Calculated properties

| crystal | system | method | remark | result |
|---|---|---|---|---|
| bare (110) face of molybdenum | dicarbonyl(methylcyclopentadienyl)(nitrosyl)molybdenum adsorbed on a full inhibitor layer of aniline (bound by aniline → C6H6N* + ½ H2; 2.6 per nm²), in-plane cell area 1.54 nm², pressure of the gas 10 Pa | transition-state theory on r2SCAN+rVV10 | not checked against measurements; with estimated vibrations | log10 of the equilibrium fractional coverage by the intact molecule at 250 °C, ignoring reactions -7.6 |
| bare (111) face of copper | reaction Hf(MeCp)2Me2 → Hf(MeCp)2Me* + Me* (Hf(MeCp)2Me2 = dimethylbis(methylcyclopentadienyl)hafnium), 1.48 nm² surface unit cell | r2SCAN+rVV10 | - | d$_{TS}$(Hf–C) of the bond cleaved in the reaction 2.84 angstrom; lower bound for the imaginary normal-mode frequency of the first-order saddle point 33 cm^-1 |
| bare W(110) | reaction [C6H6N]* + WF6 → F* + [C6H6N]WF5* at a full inhibitor layer of aniline (bound by aniline → C6H6N* + ½ H2; 2.7 per nm²), 1.48 nm² cell | rev-vdW-DF2//r2SCAN+rVV10 | not checked against measurements; from a constrained structure, not a true saddle; the adsorbed precursor is ionized, so this holds only at about one per cell | barrier height measured from the adsorbed state 1.25 eV |
| bare (0001) face of ruthenium | reaction Ru(tmm)(CO)3 → C7H5O3Ru* + H* (by C-H scission; Ru(tmm)(CO)3 = tricarbonyl(trimethylenemethane)ruthenium) at a full inhibitor layer of 1-octanethiol (bound by OctSH → C8H17S* + ½ H2; 5.7 per nm²), less one molecule per cell,, 1.57 nm² surface unit cell | r2SCAN+rVV10 | the inhibitors move aside, over an unknown barrier; the reference layer relaxed to a lower form | length of the reacting C–H bond in the transition-state structure 1.61 angstrom; length of the reacting H–Ru bond in the transition-state structure 1.65 angstrom; length of the reacting C–Ru bond in the transition-state structure 2.05 angstrom |
| a-HfO$_2$ slab with 6.7 surface OH per nm² | reaction O-H* + Si2H6 → O-SiH2(SiH3)* + H2, in-plane cell area 1.19 nm², pressure of the gas 10 Pa | transition-state theory on ωB97M-V//r2SCAN+rVV10 | r2SCAN+rVV10 missed its lab check on sticking probabilities; one patch of a glass that a learned potential made | log10(r$_{net}$ / s⁻¹) per site at 150 °C, competing reactions neglected -4.2; log10(r$_{net}$ / s⁻¹) per site at 250 °C, competing reactions neglected -3.5; log10(r$_{net}$ / s⁻¹) per site at 350 °C, competing reactions neglected -2.9; log10(r$_{net}$ / s⁻¹) per site at 450 °C, competing reactions neglected -2.5 |
| clean (100) surface of TiN | MoCl5 adsorbed on a full inhibitor layer of butanoic acid (bound by nPrCOOH → C4H7O2* + ½ H2; 5.6 per nm²), less one molecule per cell,, 1.78 nm² surface unit cell | optB88-vdW//r2SCAN+rVV10 | not checked against measurements; it binds more strongly between the inhibitors; the adsorbed precursor is ionized, so this holds only at about one per cell | molecular adsorption energy, E(surface + molecule) − E(surface) − E(molecule) -1.88 eV |
| amorphous SiO$_2$ after drying, with exposed, strained Si and a free OH coverage of 1.4 per nm² | reaction O-H* + Ru(tmm)(CO)3 → O-Ru(CO)3(tmm·H)* (Ru(tmm)(CO)3 = tricarbonyl(trimethylenemethane)ruthenium) at a full inhibitor layer of butanethiol (bound by BuSH → C4H9S* + H*; 0.7 per nm²), 1.45 nm² surface unit cell | ωB97M-V//r2SCAN+rVV10 | not checked against measurements; from a constrained structure, not a true saddle; one patch of a glass that a learned potential made; the slab has a lower form; the true top may be higher | transition-state energy relative to the separated reactants 0.63 eV; change in transition-state energy due to the inhibitor (inhibited − uninhibited, most favorable site on each) 0.25 eV |
| bare (0001) face of cobalt | dicarbonyl(cyclopentadienyl)cobalt adsorbed on a full inhibitor layer of butanethiol (bound by BuSH → C4H9S* + ½ H2; 6.1 per nm²), less one molecule per cell,, 1.47 nm² surface unit cell | r2SCAN+rVV10 | - | shortest O–H distance between the molecule and an inhibitor (O in the molecule, H in the inhibitor) 2.50 angstrom; h(Co) of the precursor above the uppermost heavy atom of the unperturbed layer 1.9 angstrom; adsorbate net charge from Bader analysis 0.00 e |